Calculated properties

Compound & Space group & Case & Functional & Remark & Result \\
\hline
IrO2 & P42/mnm, no. 136 & Al_{O} center, element-rich limits at μ_i = μ_i(pure element) or where a vacancy formation energy reaches zero, other compounds neglected & PBEsol on r²SCAN geometries & not checked against measurements & solution energy (Ir-rich, Al from bulk Al) 1.22 eV; solution energy (O-rich, Al from bulk Al) 2.55 eV \\
protolytic equilibrium [SnF3(OH)(H2O)2] ⇌ [SnF3(OH)2(H2O)]⁻ + H⁺ in aqueous medium & - & - & r²SCAN-D4/SMD//B3LYP-D4 with 12 explicit outer waters & the same calculation in ωB97M-V/SMD missed its lab check; the method's mean absolute error on like measurements is 2.6 log units & pKa at 25 °C 3.0 \\
amorphous In-Ga-Zn oxide (In:Ga:Zn = 1:1:4) & - & O atom (neighbours Ga at 1.89 Å (which has 4 O), Zn at 1.91 Å (4 O), In at 2.13 Å (5 O); 2.3 Å from the defect) at an O vacancy (charge +2; the missing O was bonded to 1 In, 1 Ga and 1 Zn; nearest metals In at 2.3 Å, Zn at 2.5 Å, Ga at 2.7 Å, In at 3.4 Å and In at 3.5 Å) & LAK ΔSCF on r²SCAN geometries & not checked against measurements; a learned potential made the glass; without the cell's charged background, about 0.2 eV higher per unit of positive charge & core-level O 1s binding-energy shift (relative to its element's mean in the defect-free film) 0.16 eV \\
initially bare β-Si3N4(10-10), after adsorbing 9.1 Cl per nm² & - & removal of one surface atom as SiCl4(g), 1.32 nm² cell & RPBE//r²SCAN+rVV10 & not checked against measurements; a rebuilt layer, which a real surface needn't reach; an upper bound & removal energy (at the easiest site found, with any ligands taken from the surface) 1.22 eV \\
melt-quenched amorphous InGaZnO4 (quench rate 3 K/ps) & - & Zn atom (bonded to 4 O; 2.19 Å from the defect) at interstitial H (charge -1; as a hydroxyl; nearest metals Zn at 2.2 Å, In at 2.6 Å, Ga at 2.6 Å, In at 2.7 Å and In at 2.8 Å) & r2SCAN & such values missed their lab check; a learned potential made the glass; metals trap two of the electrons, and in HSE06 such forms are almost never as stable as charge +1; includes a lasting rearrangement of the glass & quadrupole coupling C_Q of ⁶⁷Zn 19.8 MHz; field-gradient asymmetry η 0.33 \\
W substituting for one Si atom at a depth of 5.6 Å in Si-terminated ZrSi2(021) & - & axes c < a < b, W relaxes off the site & r²SCAN+rVV10 on rescaled rev-vdW-DF2 geometries & the same calculation in rev-vdW-DF2 missed its lab check on pure metals & substitution energy (W taken from solid W, Si returned to solid Si) 2.57 eV \\
L12 Al3Sc & - & - & optB88-vdW//rev-vdW-DF2 & not checked against measurements & harmonic free energy of formation at 200 °C -0.458 eV/atom; harmonic free energy of formation at 300 °C -0.452 eV/atom; harmonic free energy of formation at 400 °C -0.446 eV/atom \\
bare (-111)-oriented monoclinic HfO2 surface & - & ordered monolayer of the phosphonic acid C6H7O3P (R-PO(OH)2 → RPO3H* + H*, R = phenyl, H* on a surface anion), 2.29 molecules/nm², 1 per cell & optB88-vdW on rev-vdW-DF2 geometries & not checked against measurements; protons moved, so the layer isn't quite the equation's product & reaction energy per molecule (from the uncoated surface and the gas, negative if favourable) -3.95 eV \\